DFT results

| Crystal | Symmetry | Case | expt. | Functional | Result |
|---|---|---|---|---|---|
| rhombohedral Sc3PO7 | R3m, no. 160 | - | - | PBEsol | calculated widest DOS gap near the Fermi level EF 4.718 eV; calculated E_gap (HOMO-LUMO) 4.718 eV |
| CdSbS2Cl | Pnma | - | - | HSE06+D3(BJ) | calculated widest DOS gap near the Fermi level EF 2.418 eV; calculated E_gap (HOMO-LUMO) 2.418 eV |
| galena (PbS) | Fm-3m | Br substituting for S, 1 in 16 | undoped PbS (Fm-3m): band gap 0.41 eV (bulk) | WC | calculated widest DOS gap near the Fermi level EF 0.230 eV; calculated E_gap (HOMO-LUMO) 0.000 eV |
| trigonal WMoS3Se | P3m1, no. 156 | - | - | RPBE | calculated widest DOS gap near the Fermi level EF 0.711 eV; calculated E_gap (HOMO-LUMO) 0.711 eV |
| tetragonal KAlF4 (potassium tetrafluoroaluminate) | I-4m2, no. 119 | - | - | HSE06@PBE | calculated widest DOS gap near the Fermi level EF 8.636 eV; calculated E_gap (HOMO-LUMO) 8.636 eV |
| trigonal SnSi5C6 | P3m1, no. 156 | - | - | HSE06 | calculated widest DOS gap near the Fermi level EF 1.741 eV; calculated E_gap (HOMO-LUMO) 1.741 eV |
| ScPb2TaO6 | Amm2 | neutral O interstitial, 30-atom cell | - | PBE0 | calculated widest DOS gap near the Fermi level EF 4.463 eV; calculated E_gap (HOMO-LUMO) 4.463 eV |
| monoclinic SrTiO3 (STO) | Pm, no. 6 | - | SrTiO3 (perovskite): band gap 3.2 eV (indirect, approximate) | HSE03 | calculated widest DOS gap near the Fermi level EF 3.189 eV; calculated E_gap (HOMO-LUMO) 3.189 eV |
| Mg6SeSTe4 | C2/m | neutral Mg vacancy (site 1 of 2), 36-atom cell | - | PBE0 | calculated widest DOS gap near the Fermi level EF 1.109 eV; calculated E_gap (HOMO-LUMO) 0.467 eV |
| rhombohedral TiMg2GeO6 | R3, no. 146 | - | - | r2SCAN | calculated widest DOS gap near the Fermi level EF 3.759 eV; calculated E_gap (HOMO-LUMO) 3.759 eV |
| monoclinic AlGa4PAs4 | Cm, no. 8 | - | - | PBE0@PBE | calculated widest DOS gap near the Fermi level EF 2.459 eV; calculated E_gap (HOMO-LUMO) 2.459 eV |
| monoclinic ordered Hf0.5Zr0.5O2 | Pc, no. 7 | Cu atom occupying a Zr lattice site, 1 in 4 | - | PBEsol0 | calculated widest DOS gap near the Fermi level EF 3.767 eV; calculated E_gap (HOMO-LUMO) 1.696 eV; total magnetization of the cell 1 Bohr magnetons; highest spin moment of any atom 0.444 Bohr magnetons |
| orthorhombic Al2Ga3P4As | Imm2, no. 44 | neutral Ga monovacancy (next to 2 As and 2 P), 30-atom cell | - | PBE | calculated widest DOS gap near the Fermi level EF 1.056 eV; calculated E_gap (HOMO-LUMO) 0.000 eV |
| trigonal AlGaInAs3 | P3m1, no. 156 | neutral In-on-Al antisite defect, 24-atom cell | - | HSE06 | calculated widest DOS gap near the Fermi level EF 0.999 eV; calculated E_gap (HOMO-LUMO) 0.999 eV |
| cubic ZnCs4Cl6 | Im-3m, no. 229 | S atom occupying a Cl lattice site, 1 in 18 | - | HSE06 | calculated widest DOS gap near the Fermi level EF 2.512 eV; calculated E_gap (HOMO-LUMO) 1.846 eV; total magnetization of the cell 1 Bohr magnetons; highest spin moment of any atom 0.515 Bohr magnetons |
| α-LiSiNO | - | neutral Li-on-Si antisite defect, 32-atom cell | - | PBE0@PBE | calculated widest DOS gap near the Fermi level EF 4.863 eV; calculated E_gap (HOMO-LUMO) 1.800 eV; total magnetization of the cell 3 Bohr magnetons; highest spin moment of any atom 0.374 Bohr magnetons |